Compound & Space group & Theory & Imaginary part of the interband dielectric function at 0.5 eV & Imaginary part of the interband dielectric function at 0.75 eV & Imaginary part of the interband dielectric function at 1 eV & Imaginary part of the interband dielectric function at 1.25 eV & Imaginary part of the interband dielectric function at 1.5 eV & Imaginary part of the interband dielectric function at 2 eV \\
\hline
Nb12WAl3 & Pmmm & r2SCAN & 134 & 78 & 60 & 48 & 38 & 28 \\